Calculated properties

r²SCAN shifted to the HSE06 gap gives K2MoO6Se (P21/c) an optical absorption edge at 1 μm⁻¹ (direct transitions only) of 4.84 eV, a computed excess of the optical onset over the energy gap of 0.06 eV, an optical absorption edge at 10 μm⁻¹ (direct transitions only) of 5.35 eV, a coefficient of direct absorption for 589 nm light of 0.00 per μm and a photovoltaic efficiency limit of a 0.5 μm film from direct optical transitions of 0.0 %.
r²SCAN+SOC predicts that Y2CSe (R3m) has an energy separation of the spin-split valence bands of 0.00 meV, a spin splitting of the conduction band of 0.00 meV and a spin-splitting coefficient α for conduction electrons of 0.08 eV Å.
DFT (r2SCAN) gives SrAg (Pnma) a color coordinate L* of 82, a CIE a* of 4, a b* coordinate in CIELAB colour space of 0.00 and a C* (CIELAB color) of 4.
DFT (r2SCAN) gives Y2Ir2Ga (C2/c) an elastic tensor component C11 of 195 GPa, an elastic tensor component C12 of 89.7 GPa, an elastic tensor component C13 of 99.0 GPa, an elastic tensor component C22 of 174 GPa, an elastic tensor component C23 of 88.9 GPa and an elastic tensor component C33 of 172 GPa.
DFT (r2SCAN) predicts that CoMnCaP2 (I-4m2) has a real part ε1 of the complex permittivity for 633 nm light of 2.3 and an imaginary part of the relative permittivity at 633 nm of 15.
DFT (r2SCAN) gives MgAl (Cmcm) a plasma energy ħω_p of 8.35 eV, a square root of the mean-square Fermi velocity of 11.9 ×10⁵ m/s, a resistivity–mean free path product (ρλ) of 8.93 ×10⁻¹⁶ Ω m², an ωp,min of 7.98 eV, a maximum Drude plasma frequency of 8.75 eV and a resistivity × MFP along the best axis of 7.85 ×10⁻¹⁶ Ω m².
r²SCAN+rVV10 predicts that Sr8As2P3 (Cmmm) has a Sr 4d PDOS at EF (states/eV/Sr atom) of 0.21, an As 4s PDOS at EF (states/eV/As atom) of 0.011, an As 4p PDOS at EF (states/eV/As atom) of 0.080 and a P 3p PDOS at EF (states/eV/P atom) of 0.051.
DFT (r2SCAN) predicts that YSc2HfAs4 (P2/m) has an elastic tensor component C44 of 81.5 GPa, an elastic tensor component C55 of 81.5 GPa, an elastic tensor component C66 of 66.5 GPa, an elastic tensor component C15 of -21.7 GPa, an elastic tensor component C25 of 21.4 GPa and an elastic tensor component C35 of -1.0 GPa.